Calculated properties

pristine Ta(110), surface Ta atom (bonded to 10 Ta, and to Ga of the adsorbate; level with the adsorbate-free surface's top heavy atom; one of 2 alike) beside reacted GaMe3 (split into CH3Ga (on Ta) and 2 × CH3 (on Ta)), at a coverage of 0.81/nm² / r²SCAN+rVV10 (remark: other products may be lower) / shortest bond length Ta-Ta: 2.77 Å / longest bond length Ta-Ta: 3.36 Å / bond length Ta-Ga (to the adsorbate): 2.67 Å